crystal, symmetry, system, theory, calculated direct band gap [eV], experiment
tetragonal MgZn4Se2Te3, "I-4m2, no. 119", +2.4% uniaxial strain along [001], HISS+SOC, 2.055, -
rhombohedral tungsten telluride WTe2, "R3m, no. 160", +3% biaxial strain in the (0001) plane, HSE06 hybrid DFT, 1.119, -
zinc oxide ZnO, -, -, DD-r2SCANH, 2.768, band gap = 3.2 eV (wurtzite)
cubic rubidium cesium rhodium fluoride Rb2CsRhF6, "Fm-3m, no. 225", -, MS1, 3.220, -
LiNbO3-type ZnGeO3, R3c, -2% uniaxial strain along [11-20], r2SCAN+D3(BJ), 2.475, -
monoclinic Sb6S2Se2Te5, "C2/m, no. 12", -, OFR2, 0.427, -
monoclinic SrGe5Te6, "C2/m, no. 12", -, HSE06 hybrid DFT, 1.177, -
ilmenite-type ZnTiO3, R-3, +0.75% uniaxial strain along [0001], HSE06 hybrid DFT, 4.792, unstrained ZnTiO3 (R-3): band gap = 3.06 eV